DFT results

Task: estimate the r2SCAN result for Ag2IrRuLa4 (space group Pm).
Answer: average distance between Ir and its 9 nearest neighbours 3.053 Å and average distance between Ru and its 9 nearest neighbours 3.047 Å